Computed values

crystal, symmetry, system, theory, remark, result
titanium tin niobium telluride (TiSn2NbTe8), P3m1, -, BEEF-vdW, -, density of states within about 0.4 eV of the Fermi level 0.654 states/eV per atom
Ba2CoB2O6, R-3m, ε_biax = +3.6% in the (0001) plane, mBEEF, "doubtful: the average over energy may be far from the value at the Fermi level itself, and can even change the other way", density of states within about 0.4 eV of the Fermi level 0.253 states/eV per atom
BaEu2Cu6Al3, C2/m, -, HSE06, -, density of states within about 0.4 eV of the Fermi level 0.421 states/eV per atom; spin polarisation near the Fermi level 1.07 %; largest spin moment on one atom 6.961 μB
Ti-Cr-Pt compound Ti2CrPt9, P4/mmm, ε_biax = -1% in the (110) plane, r²SCAN, -, density of states within about 0.4 eV of the Fermi level 0.625 states/eV per atom; spin polarisation near the Fermi level 36.49 %; largest spin moment on one atom 3.416 μB